Computed values

crystal, symmetry, case, theory, result
kyanite (Al2SiO5), P-1, -, DD-r²SCANH, DD-r²SCANH E_g(min. direct) − E_g(fundamental) 0.12 eV
Cs2YbI2Br2, No. 65, (131) surface plane, r²SCAN+rVV10, surface formation energy 0.31 J m⁻²